Formula & Symmetry & Case & Functional & Average volume per atom [Å³ per atom] \\
\hline
cubic Ti$_3$NbC$_4$ & P$\bar{4}$3m & +2% uniaxial strain along [110] & SevenNet-l3i5 (machine-learned potential) & 13.6 \\